Calculated properties

r2SCAN predicts that Sc₃O (R3̄c, no. 167) has a shear modulus of elasticity of 42.6 GPa, a Young's modulus of 111 GPa, a Poisson ratio of 0.30, a calculated density of 3.54 g/cm^3, a modulus of hydrostatic compression of 92.8 GPa and a universal elastic anisotropy index of 0.64. r2SCAN+U predicts that BaDyCo4O7 (Cmc21) has an electron effective mass m* of 16.00 m₀. r2SCAN predicts that Al₃Ni₃ZrSc₂ (Amm2, no. 38) has a resistivity × MFP, worst axis of 25.3 ×10⁻¹⁶ Ω m². r2SCAN predicts that PdLaF₆ (P1̄, no. 2) has a magnetization M of 0.00 μB per atom. r2SCAN+rVV10 predicts that PaNaRb₂Te₄ (P2/m, no. 10) has a heat of formation of -1.17 eV per atom. r2SCAN predicts that Ta₂PbBa₃O₉ (P3̄m1, no. 164) has a volume per atom of 15.8 Å3/atom. HSE06 predicts that BiAsO₄ (Pmn2₁, no. 31) has a calculated energy gap of 4.44 eV. r2SCAN gives GaBiAg₂S₄ (Pmn2₁, no. 31) an electron effective mass m* of 0.54 m₀.